Calculated properties

At the GGA-PBEsol level, Pd3In2S2 (R-3m) shows a density of states N(E) averaged over approximately E<sub>F</sub> ± 0.4 eV of 0.426 states/eV per atom.
At the LDA level, a (010) slab of monoclinic K<sub>2</sub>S<sub>2</sub>O<sub>5</sub> (P2<sub>1</sub>/m) (12.3 Å film) shows a conduction band minimum below the vacuum level of 2.52 eV.
According to PET-OMat-S (machine-learned potential), Cu2SnS2Se (Cmc21) has a Voigt–Reuss–Hill shear modulus of 23.51 GPa, a Hill-averaged Young's modulus of 62.50 GPa, a Poisson's ratio from the Hill-averaged bulk and shear moduli of 0.329, a longitudinal sound velocity v<sub>l</sub> (polycrystalline) of 4.302 km s⁻¹, a polycrystalline shear wave velocity of 2.170 km s⁻¹ and a Debye temperature from elastic wave velocities of 260.3 K.
At the MACE-MPA-0 (machine-learned potential) level, Sc4PS4 (I4/m) shows a lowest zone-centre optic mode frequency (negative when imaginary) of 119.6 cm⁻¹.
According to GGA-PBEsol, a neutral titanium vacancy defect (VTi) (site 3 of 3) in orthorhombic Ti<sub>3</sub>Pd<sub>4</sub>Al (Pmma) (32-atom cell, from the pure elements) has an E<sub>f</sub> of 1.40 eV.
At the HSE level, tetragonal Ni<sub>2</sub>AgCuIn<sub>8</sub> (P422) (remark: doubtful: it includes the strain energy of another functional's geometry) shows a ΔH<sub>f</sub> of -0.11 eV/atom.
At the HSE level, the (100) surface of La2SnSe5 (Pbam) (8.1 Å film) shows an IP of 6.33 eV.
At the HSE level, a (010) surface slab of FePd<sub>5</sub> (about 11 Å thick, with Ni for the outermost Pd) (remark: doubtful) shows a density of states N(E) averaged over approximately E<sub>F</sub> ± 0.2 eV of 0.423 states/eV per atom.
According to r²SCAN, copper incorporated on the cobalt sublattice (CuCo) in cubic Mn<sub>2</sub>CoAl (F-43m) (12.5% Cu) has a total spin moment per cell of 66 Bohr magnetons and a maximum spin magnetic moment on a single atom of 3.767 Bohr magnetons.
According to PET-OMat-S (machine-learned potential), Mg6ZnIn2 (P-62m) has a K<sub>0</sub> of 43 GPa.
At the r2SCAN+rVV10 level, GeBiSbTe4 (Pm) shows a volume per atom of 32.1 Å³ per atom.
At the optPBE-vdW level, tin incorporated on the silicon sublattice (SnSi) (next to 6 Pt and 3 Ti) in monoclinic Ti<sub>3</sub>Pt<sub>4</sub>Si<sub>4</sub> (C2/m) (1 in 12) shows a density of states N(E) averaged over approximately E<sub>F</sub> ± 0.4 eV of 0.577 states/eV per atom.
According to PET-OMat-S (machine-learned potential), Sc8Ir4ZnIn (C2/m) has a K<sub>0</sub> of 106 GPa.
According to optPBE-vdW, the (110) surface of Hf3Ru2Ni (P4/mmm) (9.0 Å film) has a density of states N(E) averaged over approximately E<sub>F</sub> ± 0.2 eV of 0.819 states/eV per atom.
Measurements on SrAl4O7 (C2/c) find an optical gap of 5.11 eV (powder, doped with 15% Dy3+, combustion synthesis, UV absorption). At the HSE level, Ta substituting for Al (site 2 of 2) in SrAl4O7 (C2/c) (1 in 8) shows a calculated width of the largest electronic gap close to E<sub>F</sub> of 3.515 eV and a calculated gap between the highest occupied and lowest unoccupied levels of 2.244 eV.
According to PET-MAD-S 1.6 (machine-learned potential), orthorhombic Ag<sub>3</sub>BiTe<sub>4</sub> (Pmn2<sub>1</sub>) has a ΔH<sub>f</sub> of -0.04 eV/atom.
At the r²SCAN level, Y substituting for Ti in Ti2AlC MAX phase (P63/mmc) (1 in 16) shows a density of states N(E) averaged over approximately E<sub>F</sub> ± 0.4 eV of 0.404 states/eV per atom.
At the LDA level, iodine incorporated on the selenium sublattice (ISe) (site 5 of 5) in monoclinic MgZn<sub>5</sub>SSe<sub>5</sub> (Pm) (1 in 10) shows a calculated width of the largest electronic gap close to E<sub>F</sub> of 1.169 eV and a calculated gap between the highest occupied and lowest unoccupied levels of 0.000 eV.
According to HISS, the (110) surface of RuFe2Al3 (P4/mmm) (6.2 Å film) has a calculated band-gap energy of 0.00 eV.
At the evGW@r2SCAN level, orthorhombic Mo<sub>2</sub>SSe<sub>3</sub> (Pmm2) shows a calculated width of the largest electronic gap close to E<sub>F</sub> of 1.209 eV and a calculated gap between the highest occupied and lowest unoccupied levels of 1.209 eV.
According to B1WC, ScGa2InO6 (C2/c) has a calculated band-gap energy of 3.84 eV.
At the PBEsol+D3(BJ) level, a (001) slab of monoclinic LiBeN (P2<sub>1</sub>/c) (11.8 Å film) shows a calculated direct gap E<sub>g</sub>,dir of 1.849 eV.
According to r²SCAN, a (010) slab of monoclinic RbLiCdS<sub>2</sub> (C2/m) (6.3 Å film) has a specific surface energy of 0.48 J m⁻².
According to GGA-PBEsol, a (10-10) slab of hexagonal Ca<sub>3</sub>IrAl<sub>3</sub>Si<sub>2</sub> (P-62m) (5.9 Å film) has a specific surface energy of 1.26 J m⁻².